Computed values

## pristine Cu(111), reaction [C3H2N2]H* + HfCl4 → [C3H2N2]HfCl3* + HCl at a full inhibitor layer of imidazole (bound by imidazole → C3H3N2* + ½ H2; 6.1 per nm²), less one molecule per cell,, lateral cell area: 1.48 nm²
r2SCAN+rVV10 results
Bader net atomic charge of the reacting N at the saddle point: -1.33 e
Bader net atomic charge of the reacting H at the saddle point: 0.41 e
Bader net atomic charge of the reacting Hf at the saddle point: 2.45 e
Bader net atomic charge of the reacting Cl at the saddle point: -0.46 e